First-principles data

formula & space group & system & observed & functional & remark & result \\
\hline
BiHf$_{2}$Nb & P4/mmm & - & - & PET-OMat-S (machine-learned potential) & - & ΔE$_{f}$ -0.10 eV per atom \\
Pb$_{5}$SrTe$_{6}$ & C2/m & on the lattice of SrCa5Te6 & - & DFT-HSE06 & - & lowest optical phonon frequency at Γ (imaginary shown as negative) 37.07 cm-1 \\
ordered InP$_{0.5}$As$_{0.5}$ & R3m & +1% biaxial strain in the (0001) plane & - & PBEsol+D3 & - & strain-induced change in total energy 2.092 meV/atom; average in-plane stress (tensile positive) 1.213 GPa \\
GaLa$_{2}$Ni$_{2}$ & Immm & - & - & DFT-r2SCAN & - & lowest optical phonon frequency at Γ (imaginary shown as negative) 74.33 cm-1 \\
HfSn2Te6 & P-3m1 & +1% biaxial strain in the (0001) plane & - & r2SCAN+D3(BJ) & - & electronic density of states near the Fermi level (within about 0.2 eV) 0.256 states/eV per atom; strain-induced change in total energy 1.634 meV/atom; average in-plane stress (tensile positive) 0.767 GPa \\
GaMgS$_{4}$Sc & Imma & - & - & DFT-PBEsol & - & V/N 19.8 Å^3/atom \\
Be2Zn3SSe4 & R3m & - & - & DFT-PBEsol & - & directionally averaged hole effective mass (harmonic mean) 0.378 m_e; G$_{Hill}$ 36.51 GPa; isotropic Young's modulus in the Voigt–Reuss–Hill (VRH) scheme 93.79 GPa; C$_{11}$ 125.4 GPa; C$_{12}$ 46.65 GPa \\
AlLa & Pm-3m & - & - & DFT-PBEsol & - & electronic density of states near the Fermi level (within about 0.2 eV) 0.441 states/eV per atom; mean Fermi speed 4.106 10⁵ m/s; G$_{Hill}$ 32.60 GPa; isotropic Young's modulus in the Voigt–Reuss–Hill (VRH) scheme 81.64 GPa; C$_{11}$ 75.29 GPa; C$_{12}$ 44.74 GPa \\
GeS$_{4}$Se$_{2}$V$_{2}$ & P-3m1 & - & - & PBEsol+DMFT & - & calculated bandgap energy 0.00 eV \\
ordered Sn$_{0.125}$Si$_{0.875}$ & I-42m & - & - & DFT-PBEsol & - & calculated bandgap energy 0.33 eV \\
Au$_{2}$GeMg$_{2}$Si$_{3}$Sr$_{2}$ & C2 & - & - & PET-MAD-S 1.6 (machine-learned potential) & - & ΔE$_{f}$ -0.54 eV per atom \\
TaTi4CN4 & P3m1 & - & - & DFT-r2SCAN & - & V/N 10.2 Å^3/atom \\
gamma'-MoC & P63/mmc & at 8 GPa & - & SCAN+rVV10 & - & electronic density of states near the Fermi level (within about 0.2 eV) 0.317 states/eV per atom \\
ordered Mg$_{0.5}$Zn$_{0.5}$Te & Pmc2$_{1}$ & -2.4% biaxial strain in the (100) plane & - & DFT-r2SCAN & - & longest center-to-vertex distance in the Mg coordination polyhedron 2.765 Å; perpendicular strain ε$_{⊥}$ along the (100) normal 2.321 % \\
Au$_{3}$Ru & Cmmm & - & - & PET-MAD-S 1.6 (machine-learned potential) & - & lowest optical phonon frequency at Γ (imaginary shown as negative) 56.00 cm-1 \\
Hg$_{2}$Pb$_{4}$S$_{3}$Se$_{2}$Te & C2 & - & - & DFT-PBEsol & doubtful: the gap is so narrow that the bands may be inverted & electron band mass 0.26 m_e \\
LaPtYZn & Amm2 & - & - & DFT-r2SCAN & - & calculated density 8.259 g/cm³; nearest-neighbor distance averaged over all atoms 2.883 Å; lattice parameter a 4.520 Å; cell length b 4.023 Å; lattice parameter c 10.80 Å; average of the 9 shortest interatomic distances from the Zn site 3.018 Å \\
ZrVI6 & P-31m & - & - & PBEsol0 & not the ground state & largest local magnetic moment (spin contribution) 2.716 Bohr magnetons \\
S$_{6}$Sn$_{3}$Te$_{2}$Ti & P3m1 & -3% uniaxial strain along [11-20] & - & vdW-DF-cx & - & calculated bandgap energy 0.00 eV \\
Sr2LuFeO6 & Fm-3m & - & - & DFT-r2SCAN & not the ground state; without LO-TO splitting & top zone-centre optical mode 776 cm-1 \\
Si & Ia-3 & at 6 GPa & Si (diamond, Fd-3m) at ambient pressure: highest zone-centre phonon 520.2 cm⁻¹ (single crystal, 298 K, Raman scattering) & modified Tersoff (force field) & without LO-TO splitting & top zone-centre optical mode 571 cm-1 \\
O$_{2}$RbSb & C2/c & on the lattice of CsSbO2 & - & HSE06+BSE & - & binding energy E$_{b}$ of the lowest-energy direct exciton 1.022 eV \\
CrHf$_{4}$N$_{4}$TiZr$_{2}$ & Imm2 & - & - & DFT (LDA) & - & electronic density of states near the Fermi level (within about 0.4 eV) 0.635 states/eV per atom; largest local magnetic moment (spin contribution) 0.002 Bohr magnetons \\
BiHf$_{2}$N & P6$_{3}$/mmc & - & - & DFT-HSE06 & - & calculated bandgap energy 0.00 eV \\